## rhombohedral Ba2IrNiZn6 (R-3m, #166), (11-20) slab, 13.2 Å film
DFT-PBEsol results
DOS near EF (about ±0.2 eV): 0.440 states/eV per atom

## rhombohedral SbSeCl (R-3m, #166), Sn_Sb, 1 in 8
DFT (LDA) results
remark: doubtful
total spin moment per cell: 0.018 μB
largest local spin magnetic moment μ_spin: 0.005 μB